First-principles data

crystal  case  functional  minimum energy thermochemically required for the reaction at 0 K [eV]
gas-phase dissociative ionization e⁻ + dmbd → CH3C(CH2)CCH2 + CH3⁺ + 2 e⁻  parent molecule: 2,3-dimethyl-1,3-butadiene  ωB97M-V//ωB97X-D3(BJ)  13.57